Calculated properties

RPBE//rev-vdW-DF2 gives the SiF(a) → F(a) + Si(a) dissociation step on the Mo(321) facet (remark: not checked against measurements) an energy of reaction with all species adsorbed separately of -0.64 eV.